Calculated properties

With HSE06+D3(BJ), we obtain for H at an interstitial site near the interface between the MoS2 monolayer and its amorphous Al2O3 overlayer (5.7 Å from interface 2 in a-Al2O3, bonded to 1 O for q = +1 and to 2 Al for q = -1) (remark: one site in one model; one charge is only metastable; its depth differs with its charge; this method missed its lab check) a (+1/-1) charge transition level above the VBM of amorphous Al2O3 of 3.31 eV and an E_c − E(+1/-1), amorphous Al2O3 of 2.13 eV.
With HISS, we obtain for an O vacancy with added NH near the interface of amorphous Al2O3 on amorphous SiO2 (0.6 Å into the amorphous Al2O3 from interface 1) (remark: one site in one model; the glass itself may hold the carrier; the same calculation in HSE06 missed its lab check) a (+2/+1) charge transition level above the VBM of amorphous Al2O3 of 0.67 eV.
With HSE06, we obtain for the carbon interstitial (C_i) in the vicinity of the Al2O3–4H-SiC(0001) interface (4.4 Å deep in the 4H-SiC from interface 1, Si face (0001) in contact with Al2O3, bonds to 1 C + 2 Si in charge state +2, to 1 C + 3 Si in charge state -2) (remark: one site in one model; this method missed its lab check) a (+1/0) charge transition level above the VBM of amorphous Al2O3 of 3.14 eV, an E_c − E(+1/0), amorphous Al2O3 of 2.30 eV, a 0/-1 CTL referenced to the 4H-SiC VBM of 2.25 eV, an E_C − E(0/-1) for 4H-SiC of 0.89 eV, a (0/-1) charge transition level above the VBM of amorphous Al2O3 of 3.77 eV and an E_c − E(0/-1), amorphous Al2O3 of 1.66 eV.